{"formula": "intermetallic YbAuCd", "sg": "Pnma, #62", "xc": "r2SCAN", "field gradient Vzz (Au) [×10²¹ V/m²]": 19.6, "field gradient's asymmetry (Au)": 0.88, "quadrupole coupling size (Au) [MHz]": 260, "highest NQR line (Au) [MHz]": 146}
{"formula": "intermetallic La4Ir", "sg": "Cmce, #64", "xc": "r2SCAN", "field gradient Vzz (Ir) [×10²¹ V/m²]": 6.13, "field gradient's asymmetry (Ir)": 0.50, "quadrupole coupling size (Ir) [MHz]": 121, "highest NQR line (Ir) [MHz]": 63.0}
{"formula": "Sr2AuSn6", "sg": "Amm2", "xc": "r2SCAN", "field gradient Vzz (Au) [×10²¹ V/m²]": -9.05, "field gradient's asymmetry (Au)": 0.20, "quadrupole coupling size (Au) [MHz]": 120, "highest NQR line (Au) [MHz]": 60.3}
{"formula": "barium iridium phosphide (BaIrP)", "sg": "Cmce, #64", "xc": "r2SCAN", "field gradient Vzz (Ir) [×10²¹ V/m²]": 47.4, "field gradient's asymmetry (Ir)": 0.06}
{"formula": "intermetallic PtCu3Zn4", "sg": "Pmma, #51", "xc": "r2SCAN", "field gradient Vzz (Pt) [×10²¹ V/m²]": 7.77, "field gradient's asymmetry (Pt)": 0.28}
{"formula": "intermetallic SrPd3Pt2", "sg": "P6/mmm, #191", "xc": "r2SCAN", "field gradient Vzz (Pd) [×10²¹ V/m²]": -1.53, "field gradient's asymmetry (Pd)": 0.46}
{"formula": "cesium calcium iridium chloride (CsCaIrCl6)", "sg": "P312, #149", "xc": "r²SCAN+rVV10", "field gradient Vzz (Ir) [×10²¹ V/m²]": 0.40, "field gradient's asymmetry (Ir)": 0.00, "quadrupole coupling size (Ir) [MHz]": 7.84, "highest NQR line (Ir) [MHz]": 3.92}
{"formula": "intermetallic MnPd3Au2", "sg": "Cmmm, #65", "xc": "r2SCAN", "field gradient Vzz (Au) [×10²¹ V/m²]": -5.38, "field gradient's asymmetry (Au)": 0.53}